{"compound": "(001)-oriented orthorhombic LaYSe3 surface", "space_group": "Pnma", "system": "outermost layer Y, subsurface Se", "method": "r2SCAN+rVV10", "outer atoms move out from slab middle (Y) [Å]": -0.47}
{"compound": "orthorhombic ordered MgSe0.8S0.2", "space_group": "Immm", "system": "S self-interstitial (S(i))", "method": "r2SCAN with HSE06 band edges", "zero phonon line (electron capture at charge +1) [eV]": 2.50, "relaxation energy (electron capture at charge +1) [eV]": 0.43, "mean phonon energy (electron capture at charge +1) [meV]": 34, "lower bound on the Huang Rhys factor (electron capture at charge +1)": 12.7, "classical barrier to nonradiative capture (electron capture at charge +1) [eV]": 2.45, "emission peak if radiative (electron capture at charge +1) [eV]": 2.06}
{"compound": "lammerite (Cu3(AsO4)2)", "space_group": "P21/c", "system": "(100) surface plane, outermost layer Cu, subsurface half a plane of O and O, from the bulk band edges", "method": "DFT-r2SCAN", "electron affinity [eV]": 5.17}
{"compound": "(010)-oriented monoclinic TaNbO5 surface", "space_group": "Cc", "system": "outermost layer 2 O, subsurface O, from the bulk band edges", "method": "DFT-r2SCAN", "ionization energy [eV]": 7.65}